Within harmonic transition-state theory on RPBE//rev-vdW-DF2, the reaction IrCp(CO)2* → IrCp(CO)* + CO* on Ir(111) precovered with 5.6 NH per nm² (periodic surface cell of 1.61 square nanometres) (remark: the layer rearranges into a lower form than its reference; the layer has a lower arrangement that the search missed; counts from the reactant's rearranged layer; the top may be too high, as its layer is in a higher form than the reactant's; the search may have missed a lower arrangement of the layer; may be too fast, as any rise to the separated fragments isn't counted) is found to have a log10 of the forward rate constant in s⁻¹ at 200 °C of 6.2, a log10 of the forward rate constant in s⁻¹ at 300 °C of 7.3 and a log10 of the forward rate constant in s⁻¹ at 400 °C of 8.1.
Within harmonic transition-state theory on optB88-vdW//rev-vdW-DF2, the reaction Ru(CH2CHCHCH2)(PhEt)* + O* → Ru(cyclo[C(CHCH3)CHCHCHCHCH])(CH2CHCHCH2)* + OH* on Ru(0001) precovered with 5.0 O per nm² (1.59 nm² cell, PhEt: ethylbenzene) (remark: the same calculation in rev-vdW-DF2 missed its lab check on clean surfaces' barriers; a pose with a barely broken bond is lower; an adsorbed state may be short-lived; may be too fast, as any rise to the separated fragments isn't counted) is found to have a lg(kf/s⁻¹) at 200 °C, site-normalised, unit coverages of 2.8, a lg(kf/s⁻¹) at 300 °C, site-normalised, unit coverages of 4.6 and a lg(kf/s⁻¹) at 400 °C, site-normalised, unit coverages of 5.8.
the reaction CH2C(O)CHC(O)O* → CHC(O)CHC(O)O* + H* on Rh(100) was studied in harmonic transition-state theory on optB88-vdW//rev-vdW-DF2 (remark: the same calculation in rev-vdW-DF2 missed its lab check on barriers), where its log10 of the forward rate constant in s⁻¹ at 200 °C equals 5.2, its log10 of the forward rate constant in s⁻¹ at 300 °C equals 6.6, its log10 of the forward rate constant in s⁻¹ at 400 °C equals 7.6 and its base-10 logarithm of the per-site reverse rate constant in s⁻¹ at 300 °C and unit coverages equals 8.1.
the reaction (CH3)3CNH2* → (CH3)3CNH* + H* on Mo(110) precovered with 8.0 Cl per nm² (1.12 nm² cell) was studied in harmonic transition-state theory on r2SCAN+rVV10//rev-vdW-DF2 (remark: the same calculation in rev-vdW-DF2 missed its lab check on clean surfaces' barriers; the layer rearranges into a higher form than its reference, and a lower one may exist; may be too fast, as any rise to the separated fragments isn't counted), where its log10 of the forward rate constant in s⁻¹ at 200 °C equals 2.8, its log10 of the forward rate constant in s⁻¹ at 300 °C equals 4.5, its log10 of the forward rate constant in s⁻¹ at 400 °C equals 5.7 and its log10 of the reactive uptake coefficient at 300 °C, excluding site blocking by the layer equals -10.5.